Compound, Case, Theory, Remark, Surface-normal component of the infrared intensity per cell [km/mol]
"SiO₂(101) (α-cristobalite, 4.9 single silanols/nm²)", "band of the antisymmetric deformation of CH3 bonded to Si (4 modes per cell) at the reacting site after the step O-H* + SiMe3(NC4H8) → O-SiMe2(NC4H8)* + CH4, simulation cell of 1.6 nm²", PBEsol, not checked against measurements; the product may have lower forms, 12